First-principles data

Compound  Symmetry  Case  Theory  Remark  Result
Ga1 N2 Y1  I-42d  -  DFT-PBEsol  -  ΔEf -1.01 eV per atom
Ge1 V7  Pm-3  -  DFT-HSE06  -  atomic volume 13.1 Å^3/atom
Ti1 Zn1  P4/nmm  -  DFT-r2SCAN  -  ρph(300 K) in the ab plane 40.30 uOhm cm; c-axis resistivity due to electron-phonon scattering at room temperature 74.91 uOhm cm; electron-phonon coupling strength λ 0.777; electron mean free path λ (300 K) 3.445 nm
ordered AlTlS₀.₅Se₁.₅  P3m1  (0001)-plane biaxial strain: -1%  r²SCAN+SOC  -  atomic volume 22.7 Å^3/atom
cubic KZnF₃  -  -  GW (G₀W₀@r²SCAN)  -  calculated direct band gap 9.636 eV
C4 Mo1 Si2 Ti1  P3m1  under 12 GPa  optB88-vdW  -  atomic volume 11.2 Å^3/atom
MnFe3  P63/mmc  -  DFT-PBEsol  doubtful  atomic volume 10.0 Å^3/atom
Ca1 Ga2 N4 Zn2  Cm  -  GW (G₀W₀@r²SCAN)  -  calculated energy band gap 2.14 eV
Li2CaPbBr6  R3  -  DFT-PBEsol  -  atomic volume 27.8 Å^3/atom
ordered In₀.₁₂₅Al₀.₈₇₅As₀.₆₂₅Sb₀.₃₇₅  R3m  -  PBE0+SOC  -  calculated energy band gap 1.69 eV
Nb  Im-3m  (001)-plane biaxial strain: -2%  vdW-DF-cx  -  electronic DOS in a window of about ±0.2 eV centered on the Fermi energy 1.495 states/eV per atom; average Fermi velocity 5.649 10⁵ m/s; E(ε) − E(0) 11.69 meV atom⁻¹; mean in-plane stress σ∥ (positive = tensile) -5.840 GPa
MgAl2Se4  I-4  -  DFT-PBEsol  without LO-TO splitting  ω_max(Γ) 371 cm⁻¹